Simulation summary

crystal	symmetry	system	functional	remark	hole mass in HSE06, in the heaviest direction [mₑ]
germanium(IV) sulfide	C2/c	carriers: holes	HSE06	or more	50